The etch step *PtF5 + *F → PtF6(g) (the Pt is an adatom, and takes F from the terrace) on Pt(111) + 8.4 F nm⁻² (terrace) (1.07 nm² cell) was studied in RPBE//r2SCAN+rVV10 (remark: not checked against measurements; its electronic state is in doubt; the initial surface has a lower form), where its reaction energy (to the adsorbed products, before desorption) equals -0.59 eV and its reaction energy (to the adsorbed product in its lowest form found) equals -1.00 eV.
Within RPBE//r2SCAN+rVV10, the reaction benzotriazole → C6H4N3* + H* (by C-H scission) on bare W(110) (1.13 nm² cell) (remark: not checked against measurements) is found to have a reaction energy (from the separated reactants to the adsorbed products) of -1.66 eV.
HCN* → CN* + H* on the Al-terminated θ-CuAl2(001) surface was studied in r2SCAN+rVV10//rev-vdW-DF2 (remark: not checked against measurements; the surface itself rearranges), where its reaction energy (each species adsorbed separately) equals 0.27 eV.
The reaction [C4H9S]* + Hf(OtBu)4 → OtBu* + [C4H9S]Hf(OtBu)3 (Hf(OtBu)4 = tetrakis(tert-butoxo)hafnium) at a full inhibitor layer of butanethiol (bound by BuSH + OH* → C4H9S* + H2O; 3.3 per nm²) on amorphous HfO2 surface with an OH density of 6.7 nm⁻² (1.19 nm² cell) was studied in r2SCAN+rVV10 (remark: not checked against measurements; one patch of a glass that a learned potential made), where its reaction energy (from the separated reactants to the adsorbed products) equals -0.53 eV.
the surface reaction Al(N(CH3)2)2(ads) + TaF5(ads) → Al(N(CH3)2)2F(ads) + TaF4(ads) on Al-terminated Al3Ta(110) was studied in r2SCAN+rVV10//rev-vdW-DF2 (remark: this method puts whole depositions too far uphill), where its reaction energy (each species adsorbed separately) equals -0.91 eV.
on Ir(111), the step Ir(cyclo-C(CHCH3)CHCHCHCH)(a) → Ir(a) + cyclo-C(CHCH3)CHCHCHCH(a) was studied in r2SCAN+rVV10//rev-vdW-DF2 (remark: this method puts whole depositions too far uphill), where its reaction energy (each species adsorbed separately) equals -0.05 eV.
The reaction [C4H9S]* + MoOF4 → F* + [C4H9S]MoOF3* at a full inhibitor layer of butanethiol (bound by BuSH → C4H9S* + ½ H2; 5.9 per nm²) on bare (110) face of molybdenum (1.54 nm² cell) was studied in optB88-vdW//r2SCAN+rVV10 (remark: not checked against measurements), where its reaction energy (from the separated reactants to the adsorbed products) equals -0.34 eV and its reaction energy (from the separated reactants to the separated products) equals 1.96 eV.
CH3C(O)CCHC(CCH)CH(C)CH2* dissociation into CH2CH(C)C(CCH)CHC* and CH3CO* on Ru(10-15) was studied in RPBE//rev-vdW-DF2 (remark: not checked against measurements), where its reaction energy (each species adsorbed separately) equals 0.20 eV.
the reaction SiH2Cl2* → SiH2Cl* + Cl* on Si-terminated NbSi2(10-12) precovered with 5.2 I per nm² (1.53 nm² cell) was studied in rev-vdW-DF2 (remark: not checked against measurements; the surface itself rearranges), where its reaction energy (each species adsorbed separately) equals -0.58 eV.
Within r2SCAN+rVV10//rev-vdW-DF2, AlH2(N(CH3)3)* → AlH(N(CH3)3)* + H* on Al/Co-terminated CoAl(110) (remark: this method puts whole depositions too far uphill; the slab's lower magnetic state isn't used) is found to have a reaction energy (each species adsorbed separately) of -0.39 eV.
Within optB88-vdW//r2SCAN+rVV10, the reaction [C2H3O2]* + Ru(tmm)(CO)3 → [C2H3O2]Ru(tmm)(CO)2* + CO (Ru(tmm)(CO)3 = tricarbonyl(trimethylenemethane)ruthenium) at a full inhibitor layer of acetic acid (bound by AcOH + NH2* → C2H3O2* + NH3; 4.3 per nm²) on a-Si3N4 slab terminated by NH2 (4.3 nm⁻²) and NH (4.3 nm⁻²) (1.16 nm² cell) (remark: not checked against measurements; its edge-sharing tetrahedra may be unusually reactive; one patch of a glass that a learned potential made; the slab has a lower form) is found to have a reaction energy (from the separated reactants to the adsorbed products) of 0.60 eV and a reaction energy (from the separated reactants to the separated products) of 0.77 eV.
Within HSE06-D3(BJ)//r2SCAN+rVV10, the etch step (*Si)SiF3 → *SiF + SiF2(g) (SiF2 leaving; once the site has reacted with 2 F2) on Si(111), with one F on each top Si atom (1.15 nm² cell) (remark: not checked against measurements; an adsorbed atom starts beneath the surface) is found to have a reaction energy (to the adsorbed products, before desorption) of 1.53 eV.
the dissociation of adsorbed CH2CH into adsorbed CH2C and H on the Ni/Si-terminated NiSi(111) surface was studied in RPBE//rev-vdW-DF2 (remark: not checked against measurements), where its reaction energy (each species adsorbed separately) equals 0.52 eV.
The reaction Si-C + HF → Si-F + H-C of one molecule with one Si-C bond in hydrogenated amorphous silicon carbon nitride (SiCN:H) with 21 at.% H (model composition Si46N32C26H28) (at one 1.96 Å bond picked for a low transition state, with the attacked Si bonded to 1 N and 3 C, and the leaving C to 4 Si at angles of 85°, 110° and 132° to the bond) was studied in PBE0-D3(BJ) on r2SCAN+rVV10 geometries (remark: the same calculation in r2SCAN+rVV10 missed its lab check on reaction energies; the glass is a bond-switching model; this glass's gap and easiest reactions may be those of defects), where its reaction energy (from the free gas and the empty glass, negative if favourable) equals -1.01 eV.
The reaction Si-N + H2 → Si-H + H-N of one molecule with one Si-N bond in amorphous SiBCN containing 8 atomic percent hydrogen (modeled as Si28B24N54C8H10) (at one 1.82 Å bond picked for a low transition state, with the attacked Si bonded to 4 N, and the leaving N to 1 B and 2 Si at angles of 78° and 136° to the bond) was studied in r2SCAN+rVV10 (remark: this method missed its lab check on reaction energies; the glass is a bond-switching model; other bonds change too; this glass's gap and easiest reactions may be those of defects; the molecule splits at another bond first), where its reaction energy (from the free gas and the empty glass, negative if favourable) equals 0.37 eV.
The reaction [C2H5O]* + Mo(cht)(CO)3 → [C2H5O]Mo(cht)(CO)2* + CO (Mo(cht)(CO)3 = tricarbonyl(cycloheptatriene)molybdenum) at a full inhibitor layer of ethanol (bound by EtOH + OH* → C2H5O* + H2O; 5.4 per nm²), less one molecule per cell, on amorphous Al2O3 surface with an OH density of 7.2 nm⁻² (1.11 nm² cell) was studied in r2SCAN+rVV10 (remark: not checked against measurements; one patch of a glass that a learned potential made; the slab has a lower form), where its reaction energy (from the separated reactants to the adsorbed products) equals 0.27 eV and its reaction energy (from the separated reactants to the separated products) equals 0.29 eV.
Within PBE0-D3(BJ) on r2SCAN+rVV10 geometries, the reaction Si-H + HF → Si-F + H2 of one molecule with one Si-H bond in a-SiC:H with 42 at.% H (modeled as Si40C44H60) (at one 1.49 Å bond picked for a low transition state, with the attacked Si bonded to H at 1.49, C at 1.85, C at 1.93 and C at 1.97 Å, and the leaving H to 1 Si) (remark: the same calculation in r2SCAN+rVV10 missed its lab check on reaction energies; the glass is a bond-switching model) is found to have a reaction energy (from the free gas and the empty glass, with the by-product removed to the gas, negative if favourable) of -1.19 eV.
Within RPBE//rev-vdW-DF2, the reaction AlH(Me-amd)* → Al(Me-amd)* + H* on Al/Sc-terminated Al3Sc(111) (Me-amd: N,N'-dimethylacetamidinate) (remark: this method puts whole depositions too far uphill) is found to have a reaction energy (each species adsorbed separately) of 0.21 eV.
Within rev-vdW-DF2, SiCl2* → SiCl* + Cl* on the Si-terminated TaSi2(10-12) surface (remark: not checked against measurements) is found to have a reaction energy (each species adsorbed separately) of -0.74 eV.
Within r2SCAN+rVV10//rev-vdW-DF2, the dissociation of adsorbed CH3C into adsorbed CH2C and H on the Si/Ti-terminated Ti5Si3(0001) surface (remark: not checked against measurements; run without spin, with rev-vdW-DF2's change with spin added; the program warned about an electronic state) is found to have a reaction energy (each species adsorbed separately) of -0.80 eV.
Within optB88-vdW//rev-vdW-DF2, splitting of CHC(C)O* into CCO* and CH* on the (211) face of rhodium with preadsorbed oxygen at 16.9 × 10¹⁴ cm⁻² (1.07 nm² cell) (remark: not checked against measurements; the surface itself rearranges; the layer rearranges into a higher form than its reference, and a lower one may exist; an adsorbed state may be short-lived; the layer rearranges into a lower form than its reference; the layer has a lower arrangement that the search missed; may include a further rebuilding of the surface; the layer is metastable) is found to have a reaction energy (each species adsorbed separately) of -0.50 eV.
The reaction Hf(NMe2)4 → C8H23HfN4* + H* (by C-H scission; Hf(NMe2)4 = tetrakis(dimethylamido)hafnium) at a full inhibitor layer of aniline (bound by aniline → C6H6N* + ½ H2; 4.3 per nm²), less one molecule per cell, on clean (110) surface of NiAl (0.92 nm² cell) was studied in optB88-vdW//r2SCAN+rVV10 (remark: not checked against measurements; a product has no bond to the surface, and might desorb), where its reaction energy (from the separated reactants to the adsorbed products) equals -0.37 eV.
Within optB88-vdW//rev-vdW-DF2, TiN(100), N/Ti-terminated: CH* → C* + H* (remark: not checked against measurements) is found to have a reaction energy (each species adsorbed separately) of 0.94 eV.
Within optB88-vdW//rev-vdW-DF2, the reaction CH3C(O)NCH* + O* → CH3C(O)NC* + OH* on Co(0001) (remark: not checked against measurements) is found to have a reaction energy (each species adsorbed separately) of 0.00 eV.
Within r2SCAN+rVV10//rev-vdW-DF2, the dissociation of adsorbed Rh(C2H5)F3 into adsorbed Rh(C2H5)F2 and F on the Al/Rh-terminated RhAl(110) surface (remark: this method puts whole depositions too far uphill) is found to have a reaction energy (each species adsorbed separately) of -0.11 eV.
Within optB88-vdW//rev-vdW-DF2, splitting of chemisorbed SiClI3 into adsorbed SiClI2 and an iodine adatom on Si-terminated C54-type TiSi2(111) (remark: not checked against measurements) is found to have a reaction energy (each species adsorbed separately) of -1.16 eV.
Within r2SCAN+rVV10//rev-vdW-DF2, the decomposition of adsorbed Ta(NH3)F2 to adsorbed Ta(NH3)F and adsorbed F on the nitrogen-terminated (10-11) face of ε-TaN (remark: this method puts whole depositions too far uphill) is found to have a reaction energy (each species adsorbed separately) of -0.13 eV.
Within optB88-vdW//r2SCAN+rVV10, the reaction HfCp(NMe2)3 → Hf(C5H5)(NMe2)2* + NMe2* (HfCp(NMe2)3 = (cyclopentadienyl)tris(dimethylamido)hafnium) at a full inhibitor layer of acetylacetone (enol) (bound by Hacac → C5H7O2* + ½ H2; 2.7 per nm²), less one molecule per cell, on bare Cu(111) (1.48 nm² cell) (remark: not checked against measurements; the inhibitors move aside, over an unknown barrier) is found to have a reaction energy (from the separated reactants to the adsorbed products) of -0.01 eV.
the reaction AlCpI2* → AlCpI* + I* on Al-terminated γ-TiAl(110) was studied in rev-vdW-DF2 (remark: this method puts whole depositions too far uphill), where its reaction energy (each species adsorbed separately) equals -0.29 eV.
The reaction [C2H3O2]* + Ru(EtCp)(NC4H4) → EtCp* + [C2H3O2]Ru(NC4H4) (Ru(EtCp)(NC4H4) = (ethylcyclopentadienyl)(pyrrolyl)ruthenium) at a full inhibitor layer of acetic acid (bound by AcOH + OH* → C2H3O2* + H2O; 3.4 per nm²) on amorphous SiO2 with 4.1 OH per nm² (1.45 nm² cell) was studied in optB88-vdW//r2SCAN+rVV10 (remark: not checked against measurements; one patch of a glass that a learned potential made; the by-product is still bonded; the slab has a lower form), where its reaction energy (from the separated reactants to an intermediate that still holds the by-product) equals 1.17 eV.
The reaction Si-O + NH3 → Si-NH2 + H-O of one molecule with one Si-O bond in amorphous carbon-doped silicon oxide (SiCOH) with a methyl/Si molar ratio of one third (represented by Si30C10O55H30) (lowest found in a search over such bonds) was studied in rev-vdW-DF2 on r2SCAN+rVV10 geometries (remark: the same calculation in r2SCAN+rVV10 missed its lab check on reaction energies; the glass is a bond-switching model), where its reaction energy (from the free gas and the empty glass, negative if favourable) equals -0.20 eV.
Within rev-vdW-DF2, the dissociation of adsorbed CH3CHCH into adsorbed CH2CHCH and H on the Al/Ir-terminated IrAl(110) surface (remark: not checked against measurements) is found to have a reaction energy (each species adsorbed separately) of 0.05 eV.